Simulation summary

Compound & Symmetry & System & Method & Remark & Result \\
\hline
Fe5Sb4 & I4/m & - & DFT-PBEsol & - & unit cell dimension a 9.237 Å; cell parameter along the c axis 3.605 Å; ρ$_{calc}$ 8.274 g/cm3; ⟨d$_{NN}$⟩ 2.499 Å; mean Fe–neighbor distance (9 nearest neighbors) 2.545 Å \\
SC16 gallium monoarsenide & - & germanium on the gallium site, 6.25% Ge doping & DFT-r2SCAN & doubtful: the k-mesh, or the interpolation on it, may be too coarse & total spin moment per cell 0.926 μ_B; highest spin magnetic moment among all atomic sites 0.101 μ_B \\